Computed values

formula  space group  case  functional  result
Ti2Co3Al  P4/mmm  (001) plane strained biaxially by -0.75%  PBEsol+DMFT  largest lasting moment of a d shell in the paramagnet 0.506 μB; largest instantaneous moment of a d shell 1.607 μB; mass enhancement of the quasiparticles 1.592
LaFe2Ge  P6_3/mmc  -  PBEsol+DMFT  largest lasting moment of a d shell in the paramagnet 1.047 μB; largest instantaneous moment of a d shell 1.984 μB; mass enhancement of the quasiparticles 2.624
NpAl3  Pm-3m  -  optPBE-vdW  formation energy -0.21 eV/atom
V2PdAu  P4/mmm  -  LDA  formation energy -0.12 eV/atom